First-principles data

r²SCAN+rVV10 predicts that Au$_5$Ge$_2$Te$_7$ in C2, monoclinic has a mean energy of the filled tellurium 5s states measured from the Fermi level of -11.87 eV, an occupation n_5p per Te atom of 4.3 and a mean energy of the filled tellurium 5p states measured from the Fermi level of -3.48 eV. r²SCAN predicts that FeRu$_3$ intermetallic in Pmm2, orthorhombic has a bare plasma frequency ω$_{pl}$ of 4.16 eV, an rms electron group velocity at E$_F$ of 3.31 ×10⁵ m/s, an electrical resistivity times electron MFP of 10.5 ×10⁻¹⁶ Ω m², a lowest plasma frequency ω$_p$ of 3.56 eV, a highest plasma frequency ω$_p$ in any direction of 4.89 eV and a product of bulk resistivity and mean free path (ρ$_{0λ}$) along the optimal axis of 8.09 ×10⁻¹⁶ Ω m². r²SCAN+rVV10 shifted to the HSE06 gap predicts that TlCaCl3 in Cmcm has a refractive index n (λ → ∞) of 1.87, a high-frequency relative permittivity of 3.51, an index of refraction at 589 nm of 1.91, a long-wavelength refractive-index anisotropy of 0.008, a Δn at 589 nm of 0.010 and an Abbe no. of 30. r²SCAN+rVV10 predicts that BePH in C2/m, monoclinic has a density-of-states mass m$_d$* for holes of 3.3 m_0, a valence band effective density of states N$_v$ at room temperature of 1.5e+20 per cm³ and a splitting of the top two valence bands of 0.15 eV. r²SCAN+U predicts that calcium cobalt rhodium oxide (Ca$_3$CoRhO$_6$) in P-1, triclinic has an occupation n_3d per Co atom of 7.2, an occupied Co 3d band centre relative to the VBM of -3.62 eV, an occupation n_4d per Rh atom of 7.0, an occupied Rh 4d band centre relative to the VBM of -3.52 eV, an occupation n_2p per O atom of 5.2 and an occupied O 2p band centre relative to the VBM of -3.13 eV. r²SCAN+rVV10 predicts that rubidium strontium bromide (RbSrBr$_3$) in R-3, rhombohedral has a splitting of the top two valence bands of 0.00 eV. r²SCAN+rVV10 predicts that the 121Sb Mössbauer spectrum of Y$_3$Sb$_2$S in Immm, orthorhombic has a Sb isomer shift δ (vs. InSb) of 1.59 mm/s, a Mössbauer quadrupole coupling of antimony of 0.49 mm/s, a principal component of the electric field gradient at the antimony site of -1.12 ×10²¹ V/m² and a quadrupole asymmetry parameter for antimony of 0.72. r²SCAN+rVV10 gives Ba4Te2I3 in P-3m1 a volume of 45 Å³ per atom. r²SCAN predicts that Ti$_{10}$GeSb$_6$ in P-31m, trigonal has an electronic density of states at the Fermi level N(E$_F$) of 0.69 per eV per atom. r²SCAN+rVV10 gives CsGaSnTe3 in Cmcm an avg. Bader vol. (Cs) of 39.9 Å^3, an avg. Bader vol. (Ga) of 18.0 Å^3, an avg. Bader vol. (Sn) of 24.2 Å^3 and an avg. Bader vol. (Te) of 46.0 Å^3. r²SCAN shifted to the HSE06 gap predicts that monoclinic Y$_2$WO$_6$ has a refractive index for 589 nm light polarised parallel to the b-axis of 2.11, a 589 nm refractive index along an indicatrix axis inclined at 45° to a of 2.12 and a refractive index at 589 nm at 30° to the c axis of 2.21. r²SCAN+rVV10 gives C$_6$H$_{22}$Cl$_4$N$_2$Sn in P-1, triclinic an energy above hull (E$_{hull}$) of 75 meV/atom, a cohesion energy of 3.71 eV atom⁻¹, a crystal density of 1.77 g/cc and a formation energy per atom including spin-orbit coupling of -0.400 eV atom⁻¹. r²SCAN predicts that MgNiZn in I4mm has an imaginary part of the interband dielectric function at 3 eV of 18 and an imaginary part of the interband dielectric function at 5 eV of 5.2. r²SCAN gives Sc$_5$Mg$_2$Ir$_2$In intermetallic in P4/mbm, tetragonal a bare intraband plasma frequency ħω_p of 2.98 eV, a lowest principal unscreened plasma frequency of 2.64 eV, an energy of the lowest-lying plasmon of 12.85 eV, a −Re(ε)/Im(ε) at a wavelength of 633 nm of 0.03, an α$_s$ (opaque sample) of 43 % and a fraction of daylight transmitted by a 10-nm-thick film of 31 %. r²SCAN predicts that yttrium zinc antimonide (Y$_4$ZnSb) in F-43m, cubic has a mean atoms-in-molecules (AIM) charge on Y of 1.16 e, a mean atoms-in-molecules (AIM) charge on Zn of -2.20 e and a mean atoms-in-molecules (AIM) charge on Sb of -2.06 e. r²SCAN predicts that YPd$_2$ intermetallic in Cmcm, orthorhombic has a mean imaginary dielectric constant ε₂ due to interband transitions at wavelengths of 800 to 2500 nm of 19. r²SCAN predicts that CuGe2SiAs4 in Fmm2 has a K$_0$ of 61 GPa. r²SCAN + SOC predicts that strontium lead oxide (Sr$_6$PbO$_8$) in Fm-3m, cubic has a valence-band spin splitting Δ$_v$ of 0.00 meV, a linear-in-k valence-band spin-splitting parameter of 0.00 eV Å, a spin splitting Δ$_{CB}$ of 0.00 meV and a conduction-band spin-splitting coefficient α of 0.00 eV Å. r²SCAN predicts that Ca3Au4 in R-3 has an imaginary part of the interband dielectric function at 0.5 eV of 76, an imaginary part of the interband dielectric function at 0.75 eV of 42, an imaginary part of the interband dielectric function at 1 eV of 23, an imaginary part of the interband dielectric function at 1.25 eV of 19, an imaginary part of the interband dielectric function at 1.5 eV of 15 and an imaginary part of the interband dielectric function at 2 eV of 15. r²SCAN+rVV10 shifted to the HSE06 gap gives AgInSeS in Cc, monoclinic a refractive index n (λ → ∞) of 2.62, a high-frequency relative permittivity of 6.85, an index of refraction at 589 nm of 2.79, a long-wavelength refractive-index anisotropy of 0.063, a Δn at 589 nm of 0.135 and a direct absorption edge (α = 1 μm⁻¹) of 1.33 eV. r²SCAN+rVV10 gives potassium palladium antimonide (KPdSb$_2$) in R3m, rhombohedral a mean atoms-in-molecules (AIM) charge on K of 0.74 e, a mean atoms-in-molecules (AIM) charge on Pd of -0.62 e and a mean atoms-in-molecules (AIM) charge on Sb of -0.06 e. r²SCAN+rVV10 shifted to the HSE06 gap gives La$_2$NICl$_2$ in C2/m, monoclinic a direct absorption edge (α = 1 μm⁻¹) of 3.28 eV, a calculated energy difference ΔE (absorption onset minus band gap) of 0.30 eV, a direct absorption edge (α = 10 μm⁻¹) of 4.03 eV, an optical absorption coefficient for vertical transitions at a wavelength of 589 nm of 0.00 per μm and a theoretical maximum power conversion efficiency of a 0.5 μm thick solar cell from direct absorption of 2.2 %. r²SCAN predicts that ScCoC in C2/m has an electronic density of states at the Fermi level N(E$_F$) of 0.36 per eV per atom. r²SCAN+rVV10 gives Sb$_2$Se in P2$_1$/m, monoclinic a R(450 nm) of 57 %, a R(550 nm) of 54 %, a R(633 nm) of 51 % and a R(650 nm) of 51 %. r²SCAN gives Y3PdN in Cmcm a mean atoms-in-molecules (AIM) charge on Y of 1.46 e, a mean atoms-in-molecules (AIM) charge on Pd of -2.35 e and a mean atoms-in-molecules (AIM) charge on N of -2.05 e. r²SCAN gives La2Au5Si3 in Ibam a volume of 20 Å³ per atom. r²SCAN predicts that CaCuZn$_{11}$ intermetallic in C2/m, monoclinic has a mean atoms-in-molecules (AIM) charge on Ca of 1.35 e, a mean atoms-in-molecules (AIM) charge on Cu of -0.32 e and a mean atoms-in-molecules (AIM) charge on Zn of -0.09 e. r²SCAN gives Sr$_6$N$_3$Cl$_2$F in P-3m1, trigonal a distance between the nearest strontium and nitrogen atoms of 2.60 Å, a distance between the nearest strontium and fluorine atoms of 2.77 Å and a distance between the nearest strontium and chlorine atoms of 3.12 Å. r²SCAN predicts that Pd$_3$Zn$_3$Al$_2$ intermetallic in P-62m, hexagonal has an imaginary part of the interband dielectric function at 3 eV of 8.6 and an imaginary part of the interband dielectric function at 5 eV of 7.4. r²SCAN gives Sc2TiNbN4 in P2/m a formation energy per atom of -1.9 eV atom⁻¹. r²SCAN predicts that RhPd$_2$Al$_3$ intermetallic in P4/mmm, tetragonal has a volume of 14 Å³ per atom. r²SCAN predicts that VRh4Pt4 in I4/mmm has an avg. Bader vol. (V) of 8.6 Å^3, an avg. Bader vol. (Rh) of 13.8 Å^3 and an avg. Bader vol. (Pt) of 16.1 Å^3.